DFT results

We ran GAM on Na2TiN2 (space group P-3m1, no. 164) (at the lattice parameters of Cu2TiN2) (remark: doubtful: the result may have an error that comes from the set-up or the analysis) and found that its C11 is 322.7 GPa, its C12 is 135.9 GPa, its C13 is 112.2 GPa, its C33 is 34.21 GPa and its C44 is 37.33 GPa. We ran DD-RSH-CAM on AlBr2I (space group C2/m) and found that its calculated energy band gap is 4.94 eV. We ran SevenNet-l3i5 (machine-learned potential) on AgTlRuF6 (space group F-43m, no. 216) and found that its formation energy per atom is -1.61 eV per atom. We ran HSE12s on AgZn5 (space group P-62m) and found that its V/N is 15.4 Å³/atom.